Simulation summary

Within PBEsol, CsNb₆S₈ in #174 is found to have a shear modulus G of 67 GPa and a Young's modulus of 167 GPa.

Tl₄GaSi₃Te₉ in #166 was studied in HSE06, where its theoretical E_g^dir equals 0.82 eV.

Ra₂BaNiO₄ in #129 was studied in r2SCAN+U, where its volume per atom equals 19.1 Å^3/atom.

TlYS₂ in #166 was studied in r2SCAN, where its clamped-ion permittivity ε_∞ computed with the r2SCAN functional equals 6.50.

Ta3C2N in P63/mmc was studied in r2SCAN, where its formation energy per atom equals -0.81 eV atom⁻¹.

ZnTiMoO₆ (110) in #113 was studied in r2SCAN, where its E_surf equals 0.74 J m-2.

K2CuVSe2S2 in Fdd2 was studied in r2SCAN, where its shear modulus G equals 8 GPa and its Young's modulus equals 22 GPa.

L12 Mg₃In (221) was studied in r2SCAN, where its workfunction equals 3.79 eV.

Within r2SCAN, NbZn₂Al in #123 is found to have a mass density of 6.93 g cm⁻³, an energy above the lowest-energy combination of other phases of -26 meV per atom, a cohesion energy of 3.57 eV atom⁻¹ and a D(E_F) of 0.21 per eV per atom.

Within r2SCAN+U with the gap of HSE06, with independent particles, Cu₂MgO₄ in #88 (gap: HSE06, wavelength: 365, period: 100, width: 30, height: 150) is found to have a thin-film refractive index (n) at λ = 365 nm of 3.87 and an Im(ñ) of the film at 365 nm of 1.69.

Within r2SCAN+rVV10, HfGeCl₆ in #148 is found to have a volume per atom of 24.8 Å^3/atom.

Ta₃Nb₃O₁₀F₈ in #8 was studied in r2SCAN, where its theoretical E_gap equals 0.00 eV.